DFT results

compound  case  functional  remark  log10 θ_mol,eq (fractional, non-reactive) at 250 °C
a-HfO2 with 6.7 F/nm²  MoOCl4 adsorbed, A = 1.19 nm², P = 10 Pa  transition-state theory on HSE06-D3(BJ)//r2SCAN+rVV10  not checked against measurements; one patch of a glass that a learned potential made; the slab has a lower form  0.0